Simulation summary

Calculations on orthorhombic AuBiH4 in Cmmm, no. 65 with rev-vdW-DF2 yield a V/N of 13.0 Å^3/atom.